First-principles data

Formula & Space group & System & Method & Surface energy γ [J/m^2] \\
\hline
Ga2GePd4Rh(120) surface & Pbam, No. 55 & - & r2SCAN+rVV10 & 1.6 \\
NaBa12Ag6 & Im-3 & (310) surface & DFT-r2SCAN & 0.4 \\